Calculated properties

Crystal, Space group, Case, Theory, Largest lasting magnetic moment of any d shell in the paramagnetic regime [Bohr magnetons], Maximum short-time (τ = 0) d-shell moment [Bohr magnetons]
NiZrGeAs, P4/nmm, "Al substituting for Ni, 1 in 8", PBEsol+DMFT, 0.078, 0.964